bismuth sulphide in P-3m1, trigonal, temperature: 300, bands: hse06, carriers: electrons, doping: 19 | phonons at Γ and the response to a field (r²SCAN+D4) | static dielectric constant εs (AMSET input) 52.3 | effective polar phonon energy 32 meV
NaSi3BO8 in P-1 | r²SCAN+rVV10 (remark: without LO-TO splitting) | highest Γ-point phonon frequency 1178 cm^-1
CaRhSi2 in Cmcm, orthorhombic | r2SCAN | ρ 4.56 g/cc | E_hull (compound itself excluded from the hull) 38 meV per atom | cohesion energy 4.99 eV/atom | D(EF) 0.39 per eV per atom
KNaAu2H6 in P4/m | an independent-particle absorption spectrum (r²SCAN, shifted to HSE06's gap) | ε∞ (IPA) 4.37 | long-wavelength birefringence in the independent-particle approximation 0.109 | long-wavelength refractive index (IPA) 2.09 | Vd 9.9 | spread in the absorption edge across light polarizations 0.40 eV | calculated absorption onset offset E_onset − Eg 0.23 eV
Zr6ReBi2 in P-62m, hexagonal | r2SCAN | ρ 9.32 g/cc | E_hull (compound itself excluded from the hull) 0 meV per atom | cohesion energy 5.50 eV/atom | D(EF) 0.77 per eV per atom
molybdic anhydride in Cm, monoclinic | r²SCAN+D4, averaged at 300 K | mean hole effective mass mh* 1.79 m0
γ′-divanadium pentoxide | r²SCAN, of the electrons alone, at long wavelengths | optical refractive index 2.333 | optical anisotropy Δn 0.594; vs experiment: V2O5 (Pmmn): refractive index = 2.42
CsIrS2 in P-3m1, trigonal | PBE | V/N 23.1 Å³ per atom
A15 Ti3Sb | PBEsol | calculated band gap 0.00 eV; vs experiment: band gap = 0 eV (A15, a metal, no gap)
K6PdTe2 in P-62m, hexagonal | HSE06 | calculated band gap 1.68 eV
sulphuric acid in C2/c, monoclinic | r²SCAN+D4 | polar well depth 0.0 meV per atom | barrier height ΔE for switching the polarization from +P to −P 0.0 meV per atom
K2AgBiCl6 in R3, rhombohedral | r2SCAN | electronic part of the relative permittivity (εel) 3.58
LaNi2Si in R-3m | r2SCAN | ρ 6.80 g/cc | cohesion energy 5.14 eV/atom | D(EF) 0.57 per eV per atom
laurionite-type barium hydroxide iodide | G₀W₀@r²SCAN (with r²SCAN's spin-orbit coupling added) | calculated lowest direct energy gap at the G0W0 level including spin–orbit interaction 6.17 eV | calculated G0W0+SOC direct–fundamental gap difference 0.00 eV
C2H2O4 in P21/c | r²SCAN, with a core hole | mean O 1s core-level binding energy from core-hole calculations 530.98 eV | site-to-site spread in O 1s binding energy (max − min) 1.20 eV
Cs2Sr2W3O12 in P2_13, cubic | r2SCAN | V/N 22.5 Å³ per atom